DFT (PBEsol) gives V_O in TaN(001)/a-Al2O3/TaN(001) with 4.8×10¹⁴ cm⁻² extra O (2.0 Å from the electrode's outer plane at interface 1, at a site bonded to 2 Al + 1 Ta, 8.0×10¹³ per cm²) (remark: one site in one model; includes another atom's leaving its site; includes a wider rearrangement of the stack; not checked against measurements) a defect formation energy at the electrode Fermi level, referenced to O2 molecules of 5.08 eV, an energy cost of moving oxygen from this site to an interstitial site deep in the electrode (negative when favourable) of 4.84 eV and an energy to move O from this site to the nearer interface (negative if favorable) of 2.39 eV.
LAK gives substitutional C on the O site in a W(110)/monoclinic HfO2(010)/W(110) stack with 5.6 excess O atoms per nm² (1.5 Å from the electrode's outer plane at interface 1, at a site bonded to 2 Hf + 2 W, 9.4×10¹³ per cm²) (remark: one site in one model; not checked against measurements) a defect formation energy (DFE) at the electrode's E_F, w.r.t. C(graphite) and molecular O2 of 4.59 eV.
r2SCAN meta-GGA predicts that an O vacancy in a stack of orthorhombic Hf0.5Zr0.5O2 between W(001) electrodes with 6.0 more O per nm² (4.6 Å from the electrode's outer plane at interface 1, in the orthorhombic Hf0.5Zr0.5O2, at a site bonded to 2 Hf + 1 Zr, 7.5×10¹³ per cm²) (remark: one site in one model; not checked against measurements) has a defect formation energy at the electrode Fermi level, referenced to O2 molecules of 5.81 eV, an energy cost of moving oxygen from this site to an interstitial site deep in the electrode (negative when favourable) of 5.70 eV and an energy to move O from this site to the nearer interface (negative if favorable) of 1.63 eV.
HSE06 hybrid DFT gives Al_Zr in TiN(111)/o-Hf0.5Zr0.5O2/TiN(111) (O excess of 5.6 nm⁻²) (5.4 Å from the electrode's outer plane at interface 1, in the orthorhombic Hf0.5Zr0.5O2, at a site bonded to 7 O, 6.3×10¹³ per cm²) (remark: one site in one model; run without spin; a hybrid's energy for a metal is a doubtful reference; not checked against measurements) an E^f with the electron chemical potential at the electrode Fermi level, referred to elemental fcc Al and hcp Zr of 1.27 eV.
HSE06 hybrid DFT gives Al on Hf's site in a stack of monoclinic HfO2(001) between TaC(001) electrodes (2.2 Å from the electrode's outer plane at interface 1, at a site bonded to 1 C + 5 O, 7.5×10¹³ per cm²) (remark: one site in one model; a hybrid's energy for a metal is a doubtful reference; not checked against measurements) an E^f with the electron chemical potential at the electrode Fermi level, referred to elemental fcc Al and hcp Hf of 1.39 eV.
LAK gives Cl-for-O substitution in the TaN(001)/a-SiO2/TaN(001) stack (excess O: 4.0 nm⁻²) (2.5 Å from the electrode's outer plane at interface 1, at a site bonded to 1 Si + 1 Ta, 8.0×10¹³ per cm²) (remark: one site in one model; not checked against measurements) a formation energy at the metal gate Fermi level, chemical potentials from Cl2 and O2 molecules of 2.86 eV.
HSE06 hybrid DFT predicts that a vacancy on an O site in a stack of (010)-oriented monoclinic HfO2 between Mo(110) electrodes, enriched by 5.6 O atoms per square nanometre (4.4 Å from the electrode's outer plane at interface 1, in the monoclinic HfO2, at a site bonded to 4 Hf, 9.4×10¹³ per cm²) (remark: one site in one model; not checked against measurements) has a defect formation energy at the electrode Fermi level, referenced to O2 molecules of 6.32 eV, an energy cost of moving oxygen from this site to an interstitial site deep in the electrode (negative when favourable) of 5.82 eV and an energy to move O from this site to the nearer interface (negative if favorable) of 2.64 eV.
DFT (PBEsol) predicts that an O vacancy in a stack of amorphous Al2O3 between W(110) electrodes (1.3 Å from the electrode's outer plane at interface 2, at a site bonded to 1 Al + 3 W, 8.8×10¹³ per cm²) (remark: one site in one model; not checked against measurements) has a defect formation energy at the electrode Fermi level, referenced to O2 molecules of 4.20 eV, an energy cost of moving oxygen from this site to an interstitial site deep in the electrode (negative when favourable) of 4.28 eV and an energy to move O from this site to the nearer interface (negative if favorable) of -0.11 eV.
LAK gives N at the position of one O atom in amorphous HfO2 between Ru(0001) electrodes (1.4 Å from the electrode's outer plane at interface 1, at a site bonded to 3 Hf + 1 Ru, 10.5×10¹³ per cm²) (remark: one site in one model; the defect moves or rebonds away from this site; includes a wider rearrangement of the stack; far spins add noise; not checked against measurements) a formation energy at the metal gate Fermi level, chemical potentials from N2 and O2 molecules of 3.00 eV.
r2SCAN meta-GGA predicts that interstitial N in a stack of amorphous Al2O3 between TiN(001) electrodes (1.7 Å from the electrode's outer plane at interface 1, 8.6×10¹³ per cm²) (remark: one site in one model; includes a wider rearrangement of the stack; not checked against measurements) has a defect formation energy at the electrode Fermi level, referenced to N2 molecules of 0.73 eV.
DFT (PBEsol) predicts that interstitial N in a stack of amorphous HfO2 between Pt(111) electrodes (0.9 Å from the electrode's outer plane at interface 1, 9.9×10¹³ per cm²) (remark: one site in one model; not checked against measurements) has a defect formation energy at the electrode Fermi level, referenced to N2 molecules of 0.14 eV.
DFT (PBEsol) gives Si_Hf in the TaN(001)–m-HfO2(001)–TaN(001) capacitor stack (2.5 Å from the electrode's outer plane at interface 1, at a site bonded to 1 N + 6 O, 7.5×10¹³ per cm²) (remark: one site in one model; includes a wider rearrangement of the stack; not checked against measurements) a formation energy with electrons exchanged at the electrode Fermi level and atoms exchanged with silicon and hcp hafnium of 3.29 eV.